Simulation summary

We ran MACE-MPA-0 (machine-learned potential) on orthorhombic Hf1 O9 Sn1 Sr3 Zr1 (Amm2) (remark: doubtful: the cell and its end members may not have kept one structure) and found that its ΔE$_{mix}$ vs. Cmmm Sr$_3$ZrSn$_2$O$_9$ and Cmmm Sr$_3$ZrHf$_2$O$_9$ is -2.753 meV/atom.